Simulation summary

With PBEsol, we obtain for a Cu-on-Fe substitution (next to 3 Fe and 5 Si) in Fe$_{2}$Si (diiron silicide) (space group P$\bar{3}$m1) (substitution level 1/24) an energy of substitution of 1.23 eV. With MS-PBEl, we obtain for a Te-on-Se substitution in beryllium zinc selenide (BeZn$_{3}$Se$_{4}$) (space group P$\bar{4}$3m) (substitution level 1/16) (remark: doubtful: it includes the strain energy of another functional's geometry) an energy of substitution of 0.71 eV. With SCAN+rVV10, we obtain for a Bi-on-As substitution in TaAs (tantalum arsenide) (space group I4$_{1}$md) (substitution level 1/18) (remark: doubtful: it includes the strain energy of another functional's geometry) an energy of substitution of 2.92 eV. With r2SCAN+rVV10, we obtain for an Al-on-Cu substitution in copper manganese oxide (Cu$_{6}$MnO$_{8}$) (space group I4/mmm) (substitution level 1/12) (remark: doubtful: it includes the strain energy of another functional's geometry) an energy of substitution of -4.29 eV.